Simulation summary

beta-Si3N4, nitrogen antisite on the silicon site (N_Si), total magnetic moment 1 μB for q = +2 and 0 μB for q = +1 | HISS | mass-weighted displacement ΔQ between the charge states (+2/+1) 4.34 amu^½ Å | largest displacement of an atom between the charge states (+2/+1) 0.73 Å
N2H4* → 2 NH2* on O-precovered Mo(110) (10.7 O/nm²), simulation cell of 1.12 nm² in the surface plane | rev-vdW-DF2 (remark: not checked against measurements; the layer has a lower arrangement that the search missed) | reaction energy (each species adsorbed separately) -2.33 eV
vacuum-separated ZrO2 (110) slab containing 8 cation layers and constructed from the monoclinic structure (space group P21/c), adsorbate density 5 H2O/39 Å² on each face | r2SCAN+rVV10 (remark: not checked against measurements; some molecules are loosely bound and turn easily; sensitive to the arrangement of H; the k-mesh can miss a band edge) | ionisation energy (mean of both faces) 6.79 eV | electron affinity (mean of both faces) 2.46 eV | theoretical band gap (counting any surface states) 4.34 eV
the aqueous cleavage of the Si-N bond of Si(OH)3-N(SiH3)2 (a cluster model of silicon nitride) by H2SO4, 3 further explicit waters, etchant at 1 mol/L, its parts already together, associative path | ωB97M-V/SMD//B3LYP-D4 (remark: this method missed its lab check) | Gibbs energy of the reactant complex relative to the separated reactants (25 °C) 11.8 kJ/mol | Gibbs energy of the first transition state relative to the separated reactants (Si-O forms and H transfer, 25 °C) 41.8 kJ/mol | Gibbs energy of the intermediate relative to the separated reactants (adduct, 25 °C) 25.1 kJ/mol | Gibbs energy of the second transition state relative to the separated reactants (Si-N breaks, 25 °C) 32.8 kJ/mol | Gibbs energy of the product complex relative to the separated reactants (25 °C) 2.4 kJ/mol